C54-titanium disilicide(001), 8.6 Å film by PBE => average DOS within approximately ±0.2 eV of the Fermi level 0.774 states/eV per atom
low quartz (silica), (0001) surface plane, 5.5 Å film by LAK => CBM depth below vacuum 4.63 eV; vs expt.: SiO2 (phase not stated): electron affinity = 0.9 eV